First-principles data

monoclinic hafnium oxide in P2$_{1}$/c, #14, Nb–S complex (Nb$_\text{Hf}$–S$_\text{O}$), charge 0, spin 1/2, on the O site with 3 Hf at a mean 2.08 Å, about C1 symmetry, nucleus: Nb with 6 O at 2.09 to 2.23 Å and 1 S at 2.31 Å, part of the defect and with the most spin by DD-PBE0 on HSE06 geometries (remark: transition-metal guests' couplings missed their lab check; much of the isotropic part may be the PAW potential's error; the PAW potential put a test molecule's isotropic part far off; the orbital term is left out, and may be large) -> isotropic HFCC of niobium-93 -213 MHz